First-principles data

Vanadium replacing Zr in monoclinic zirconia (space group P2_1/c) (charge -2, spin 3/2, about C1 symmetry, nucleus: O with 2 Zr at 2.00 to 2.03 Å and 1 V at 2.09 Å, 2.09 Å from the atom with the most spin) was studied in PBEsol on HSE06 geometries, where its isotropic ¹⁷O hyperfine coupling a equals 1.83 MHz, its axial ¹⁷O hyperfine coupling b (A∥ = a + 2b) equals 0.81 MHz, its quadrupole coupling eQVzz/h of ¹⁷O equals -0.72 MHz and its net spin on the atom (in its Voronoi cell) equals 0.034 electrons. Within PBEsol on HSE06 geometries, a W–S defect pair (W_Hf–S_O) in monoclinic hafnium oxide (space group P2_1/c) (charge +1, spin 1/2, on the O site with 4 Hf at a mean 2.20 Å, about C1 symmetry, nucleus: O with 1 W at 1.86 Å and 2 Hf at 2.12 to 2.21 Å, 1.86 Å from the atom with the most spin) is found to have an isotropic ¹⁷O hyperfine coupling a of 2.59 MHz, an axial ¹⁷O hyperfine coupling b (A∥ = a + 2b) of -6.72 MHz, a quadrupole coupling eQVzz/h of ¹⁷O of 2.22 MHz and a net spin on the atom (in its Voronoi cell) of 0.046 electrons. Tc replacing Si in quartz (silica) (space group P3_221) (charge -1, spin 2, about C2 symmetry, nucleus: O with 2 Si at 1.60 to 1.61 Å, 3.98 Å from the atom with the most spin, mean of 2 alike) was studied in PBEsol on HSE06 geometries, where its isotropic ¹⁷O hyperfine coupling a equals -1.05 MHz, its axial ¹⁷O hyperfine coupling b (A∥ = a + 2b) equals -0.25 MHz, its quadrupole coupling eQVzz/h of ¹⁷O equals -5.02 MHz and its net spin on the atom (in its Voronoi cell) equals 0.004 electrons. Within r²SCAN on HSE06 geometries, a vacancy–Si defect pair (Va_O–Si_Hf) in zircon-type hafnium silicate (charge +1, spin 1/2, about Cs symmetry, nucleus: O with 1 Si at 1.63 Å and 2 Hf at 2.20 to 2.23 Å, 1.63 Å from the atom with the most spin) (remark: this charge is never the stable one; in a test radical the isotropic part was over 25% off the all-electron value) is found to have an isotropic ¹⁷O hyperfine coupling a of -70.4 MHz and an axial ¹⁷O hyperfine coupling b (A∥ = a + 2b) of -14.8 MHz. Within PBEsol on HSE06 geometries, Mn replacing Mg in B1 magnesium oxide (charge +2, spin 3/2, about Oh symmetry, nucleus: O with 1 Mn at 1.93 Å and 5 Mg at 2.13 to 2.34 Å, 1.93 Å from the atom with the most spin, mean of 6 alike) is found to have an isotropic ¹⁷O hyperfine coupling a of -0.48 MHz, an axial ¹⁷O hyperfine coupling b (A∥ = a + 2b) of 2.94 MHz, a quadrupole coupling eQVzz/h of ¹⁷O of -4.00 MHz and a net spin on the atom (in its Voronoi cell) of 0.035 electrons. Ag replacing Ga in beta-gallium oxide (space group C2/m) (charge -1, spin 1/2, on the Ga site with 6 O at a mean 2.00 Å, about C1 symmetry, nucleus: O with 3 Ga at 1.85 to 2.07 Å and 1 Ag at 2.14 Å, 2.14 Å from the atom with the most spin) was studied in HSE06, where its isotropic ¹⁷O hyperfine coupling a equals -55.4 MHz, its axial ¹⁷O hyperfine coupling b (A∥ = a + 2b) equals -21.6 MHz, its quadrupole coupling eQVzz/h of ¹⁷O equals -2.16 MHz, its field-gradient asymmetry η equals 0.17, its net spin on the atom (in its Voronoi cell) equals 0.125 electrons and its net s spin on the atom (in its PAW sphere) equals 0.007 electrons. Within DD-PBE0 on HSE06 geometries, a Sc–F defect pair (Sc_Hf–F_O) in ordered Hf0.5Zr0.5O2 (space group Pc) (polar orthorhombic phase, Hf and Zr in alternate (001) planes, charge +1, spin 1/2, on the O site with 2 Hf and 1 Zr at a mean 2.11 Å, about C1 symmetry, nucleus: O with 2 Zr at 2.06 to 2.15 Å and 1 Hf at 2.13 Å, 2.68 Å from the atom with the most spin) (remark: a lower, rearranged state exists) is found to have an isotropic ¹⁷O hyperfine coupling a of -5.26 MHz, an axial ¹⁷O hyperfine coupling b (A∥ = a + 2b) of -7.26 MHz, a quadrupole coupling eQVzz/h of ¹⁷O of 0.87 MHz and a net spin on the atom (in its Voronoi cell) of 0.041 electrons. Ir replacing In in bixbyite indium oxide (space group Ia-3) (charge +1, spin 1/2, on the In site with 6 O at a mean 2.18 Å, about Ci symmetry, nucleus: O with 4 In at 2.11 to 2.24 Å, 4.07 Å from the atom with the most spin, mean of 2 alike) was studied in DD-PBE0 on HSE06 geometries, where its isotropic ¹⁷O hyperfine coupling a equals -4.56 MHz, its axial ¹⁷O hyperfine coupling b (A∥ = a + 2b) equals -1.89 MHz, its quadrupole coupling eQVzz/h of ¹⁷O equals -1.61 MHz and its net spin on the atom (in its Voronoi cell) equals 0.010 electrons. Within HSE06, Os replacing Al in alpha-alumina (space group R-3c) (charge 0, spin 1/2, about C3 symmetry, nucleus: O with 4 Al at 1.84 to 1.98 Å, 3.85 Å from the atom with the most spin, mean of 3 alike) is found to have an isotropic ¹⁷O hyperfine coupling a of -1.46 MHz, an axial ¹⁷O hyperfine coupling b (A∥ = a + 2b) of -0.40 MHz, a quadrupole coupling eQVzz/h of ¹⁷O of 2.27 MHz, a field-gradient asymmetry η of 0.40, a net spin on the atom (in its Voronoi cell) of 0.001 electrons and a net p spin on the atom (in its PAW sphere) of 0.001 electrons.